First-principles data

Q: What does SOGGA give for a Sb-for-Co substitution (Sb_Co) in Sr2CoGe2O7 (space group P-42_1m) (substitution level 1/4)?
A: The net spin moment of the cell is 8.074 μB and the largest spin moment on one atom is 2.416 μB.

Task: estimate the DFT-HSE06 result for a neutral vacancy on the La sublattice (V_La) in LaAl2Si2 (space group P-3m1) (45-site supercell).
Answer: density of states within about 0.4 eV of the Fermi level 0.251 states/eV per atom

Q: What does r²SCAN+rVV10 give for a BaRuPtO6(11-20) slab (space group P312) (5.3 Å thick) (remark: doubtful: it includes the strain energy of another functional's geometry)?
A: The surface energy is 0.89 J/m2.

Q: What does DFT-r2SCAN give for Sr2PdNiAs4 (space group Pm)?
A: The lattice constant a is 4.498 Å, the lattice constant b is 4.482 Å and the lattice constant c is 8.665 Å.

Q: What does r²SCAN+rVV10 give for Sn substituting for Pb (4-fold site) in Pb7F12Br2 (space group P-6) (1 in 14)?
A: The calculated widest gap near the Fermi level is 3.951 eV and the calculated gap between filled and empty levels is 3.951 eV.

Q: What does DFT-r2SCAN give for In4As3PS4 (space group Cm)?
A: The energy of mixing from InAsS and InPS in the P21/m structure is -1.003 meV/atom.

Task: estimate the DFT-PBEsol result for a TaGe(001) slab (space group P2_13) (5.1 Å thick).
Answer: work function 4.09 eV

Q: What does optPBE-vdW give for a sheet of In2Te3 (space group C2/m) (2 layers)?
A: The ionization potential is 5.03 eV.

Task: estimate the HSE12 result for the (100) surface of SrLaGaO4 (space group I4mm) (7.7 Å film).
Answer: calculated smallest direct gap 4.481 eV

Q: What does DFT-HSE06 give for a P-for-O substitution (P_O) in spinel zinc gallate (space group Fd-3m) (substitution level 1/16) (remark: doubtful: it includes the strain energy of another functional's geometry)?
A: The substitution energy is 6.93 eV.

Q: What does DFT-HSE06 give for the (110) surface of Sn3GeSe4 (space group P2/c) (10.5 Å film)?
A: The ionization potential is 4.35 eV.

Q: What does DFT-PBEsol give for the (100) surface of RhCo2Pt (space group I-4m2) (5.5 Å film)?
A: The work function is 5.05 eV.

Task: estimate the DFT-r2SCAN result for a neutral vacancy on the Ta sublattice (V_Ta) (14-fold site) in Ta4Cr3 (space group P6/mmm) (28-site supercell).
Answer: mean outward shift of the defect site's first shell of neighbours -0.035 Å and largest shift of a host atom 0.407 Å

Task: estimate the mBEEF result for the (100) face of cesium tetrafluoroantimonate(III) (space group C2) (11.3 Å thick).
Answer: calculated band gap 4.83 eV

Task: estimate the DFT-r2SCAN result for a neutral Ga-on-Mg antisite in MgZnGa4O8 (space group R3m) (56-atom cell, from the pure elements).
Answer: formation energy 3.43 eV

Task: estimate the DFT-PBEsol result for a Sr2Ga3(001) slab (space group Cmcm) (6.5 Å thick).
Answer: work function 3.05 eV

Q: What does r²SCAN+SOC give for a PdAu4Ag3(100) slab (space group I4/mmm) (6.1 Å thick)?
A: The density of states within about 0.2 eV of the Fermi level is 0.305 states/eV per atom.

Q: What does DFT-HSE06 give for a Sc-for-Ni substitution (Sc_Ni) in B2 nickel monoaluminide (substitution level 1/16)?
A: The substitution energy is 2.47 eV.

Task: estimate the HSE06+D3 result for a sheet of silicon monotelluride (space group C2) (thickness of 2 layers).
Answer: ionization potential 4.48 eV

Q: What does DFT-PBEsol give for a Cs2Cu2SSe(010) slab (space group Amm2) (10.7 Å thick)?
A: The ionization potential is 2.25 eV.

Task: estimate the DFT-HSE06 result for Sc5Ru4In (space group P4/mmm) (remark: doubtful: it includes the strain energy of another functional's geometry).
Answer: formation energy -0.74 eV/atom

Q: What does DFT (LDA) give for HfTeSCl2 (space group Cm) (remark: doubtful)?
A: The hole mass (harmonic mean over directions) is 0.637 m_e.

Q: What does PET-OMat-S (machine-learned potential) give for Ru8CoRhNi6 (space group Cm)?
A: The formation energy is 0.15 eV/atom.

Task: estimate the DFT-PBEsol result for GdCoSi3 (space group I4mm).
Answer: density of states within about 0.4 eV of the Fermi level 0.364 states/eV per atom, spin polarisation near the Fermi level -13.23 % and largest spin moment on one atom 6.917 μB